Calculated properties

According to a collision-limit estimate on CCSD(T)//PBE0-D3(BJ), the gas-phase reaction PHCl2 → PCl2 + H (remark: not checked against measurements) has an upper bound on log10(k∞/s⁻¹) at 200 °C of -17.0, an upper bound on log10(k∞/s⁻¹) at 300 °C of -11.1 and an upper bound on log10(k∞/s⁻¹) at 400 °C of -7.0.